Simulation summary

## amorphous InGaZnO₄ quenched at 3 K/ps, O atom (bonded to 2 Ga and 2 Zn; 2.41 Å from the defect) at interstitial H (charge -1; as H on metal; nearest metals Ga at 1.6 Å, Zn at 2.0 Å, Zn at 2.4 Å, Ga at 3.1 Å and Zn at 3.1 Å)
r2SCAN results
remark: not checked against measurements; a learned potential made the glass; usually not the lowest form at this charge; without the cell's charged background, about 0.2 eV higher per unit of positive charge; with the core hole its sign may differ
initial-state ΔBE(O 1s) vs. the O mean in the defect-free film: 0.72 eV
initial-state O 1s core-level shift (CLS) from the same atom's binding energy in the pristine structure: 0.00 eV